DFT results

- Sn3GeCSi7 (Cm): PBEsol (remark: doubtful: the cell and its end members may not have kept one structure) E_mix (ref. Sn3Ge2Si7 and Sn3C2Si7, both Cm) 68.13 meV/atom